Q: What does r²SCAN+rVV10 give for orthorhombic In2GeS5 in Imm2?
A: The V/N is 22.5 Å^3/atom.

Q: What does r²SCAN give for hexagonal Ta3N2 in P63/mcm?
A: The V/N is 12.3 Å^3/atom.

Q: What does r²SCAN+rVV10 give for NiCu2GeP4 in P21?
A: The V/N is 15.5 Å^3/atom.

Q: What does r²SCAN+rVV10 give for Y2Cu3As4 in R-3m?
A: The V/N is 19.7 Å^3/atom.

Task: estimate the r²SCAN result for tetragonal Fe5AlB2 in I4/mcm.
Answer: V/N 10.2 Å^3/atom

Task: estimate the r²SCAN result for orthorhombic Y2AgIn2 in Pmc21.
Answer: V/N 24.8 Å^3/atom

Task: estimate the r²SCAN result for cubic Cd3IrO6 in Ia-3.
Answer: V/N 13.6 Å^3/atom

Q: What does r²SCAN give for orthorhombic SrNbWO6 in Pnma?
A: The V/N is 13.3 Å^3/atom.

Task: estimate the r²SCAN result for tetragonal MgMnIr in P4/nmm.
Answer: V/N 15.5 Å^3/atom

Task: estimate the r²SCAN+rVV10 result for Fe3Sb2 in R-3m.
Answer: V/N 16.8 Å^3/atom

Q: What does r²SCAN give for tetragonal Ba2SmMgN3 in P4/mmm?
A: The V/N is 20.9 Å^3/atom.

Q: What does r²SCAN give for orthorhombic RbKAgO(NO3) in Pca21?
A: The V/N is 17.9 Å^3/atom.